At the B3LYP-D4/C-PCM with 12 explicit outer waters level, [Ge(H3SiO4)2(OH)4]2- (solvent: water) (octahedral, singlet, ligand bound by 2 O, protonated at O ×6; ligand, in any protonation state: silicate) shows a Ge–O(ligand) distance (mean) of 1.929 Å, a mean Ge–O(hydroxo) distance of 1.910 Å, a number of solute–H···OH₂ hydrogen bonds to the outer waters of 4 and a number of H-bonds accepted from outer-shell waters of 8.